When Rb4BaPu3O12 (R-3) is calculated with r²SCAN+U, the volume is 17.2 Å³ per atom.
We ran r²SCAN on CaAu11Al (C2/m) and found that its states at the Fermi level per eV per atom of its element (Ca 3d) is 0.24, its states at the Fermi level per eV per atom of its element (Au 5d) is 0.081 and its states at the Fermi level per eV per atom of its element (Al 3p) is 0.44.
We ran r²SCAN on ordered ScGa₀.₅Al₁.₅ (Fmmm) and found that its interband ε2 (0.5 eV) is 26, its interband ε2 (0.75 eV) is 27, its interband ε2 (1 eV) is 29, its interband ε2 (1.25 eV) is 28, its interband ε2 (1.5 eV) is 27 and its interband ε2 (2 eV) is 19.
When Ca₂Pt₂Sn (Immm) is calculated with r²SCAN, the field gradient Vzz (Ca) is -2.30 ×10²¹ V/m², the field gradient's asymmetry (Ca) is 0.64, the quadrupole coupling size (Ca) is 2.27 MHz, the highest NQR line (Ca) is 0.466 MHz, the field gradient Vzz (Sn) is -7.97 ×10²¹ V/m² and the field gradient's asymmetry (Sn) is 0.72.
When Rb₄YI₇ (C2/m) is calculated with r²SCAN+rVV10, the computed least direct gap is 3.13 eV and the computed band gap with spin-orbit coupling is 2.90 eV.
When InNb₃S₆ (P6₃/mcm) is calculated with r²SCAN, the bulk modulus is 45 GPa.
When KAgZnSe2 (Cmme) is calculated with r²SCAN+SOC, the valence spin splitting is 0.00 meV, the valence spin splitting coefficient α is 0.00 eV Å, the conduction spin splitting is 0.00 meV and the conduction spin splitting coefficient α is 0.00 eV Å.
When Ag₇In₂Ga₂ (C2/m) is calculated with r²SCAN, the mean Bader charge (Ag) is -0.17 e, the mean Bader charge (In) is 0.40 e and the mean Bader charge (Ga) is 0.20 e.
When Y₃ScMg₆ (P2₁/m) is calculated with r²SCAN, the elastic constant (C44) is 23.0 GPa, the elastic constant (C55) is 20.9 GPa, the elastic constant (C66) is 34.0 GPa, the elastic constant (C15) is -16.3 GPa, the elastic constant (C25) is 17.1 GPa and the elastic constant (C35) is 1.8 GPa.
When Tl₃La₂HoS₆ (C2/m) is calculated with r²SCAN+rVV10, the volume is 27.7 Å³ per atom.
We ran r²SCAN+rVV10 on Cs2TlAsBr6 (Fm-3m) and found that its mean Bader charge (Cs) is 0.88 e, its mean Bader charge (Tl) is 0.68 e, its mean Bader charge (As) is 1.02 e and its mean Bader charge (Br) is -0.58 e.
We ran HSE on C₁₂H₂₄Br₂N₆S₃Zn (R3) and found that its computed band gap is 5.32 eV.
We ran r²SCAN+rVV10 on C₈H₃Cl₃N₂O₂ (P1̄) and found that its electrons per atom (filled shells, N 2p) is 3.8, its band centre from the valence band top (filled shells, N 2p) is -4.34 eV, its electrons per atom (filled shells, Cl 3p) is 5.0 and its band centre from the valence band top (filled shells, Cl 3p) is -3.31 eV.
When La₂Zn₃Si (Fmmm) is calculated with r²SCAN, the bulk modulus is 68 GPa.
When AgPdPt2O6 (Cmmm) is calculated with r²SCAN, the elastic constant (C44) is 20.6 GPa, the elastic constant (C55) is 50.1 GPa and the elastic constant (C66) is 109 GPa.
When Pd₂RhTe₆ (C2/m) is calculated with r²SCAN+rVV10, the absorption of a small sphere in water (400 to 700 nm) is 15 μm²/μm³ and the absorption of a small sphere in water (700 to 1350 nm) is 4.2 μm²/μm³.